Calculated properties

With r²SCAN, we obtain for the (1 0 5) surface plane of InP3N6 (I-42d) (remark: may be polar) a specific surface energy of 1.82 J m-2.
With r²SCAN, we obtain for Y7Ni22 (Fm-3m) a volumetric mass density of 7.62 g cm⁻³, an energy relative to competing phases of 46 meV atom⁻¹, a cohesion energy of 4.82 eV atom⁻¹ and a density of states at the Fermi energy of 0.54 per eV per atom.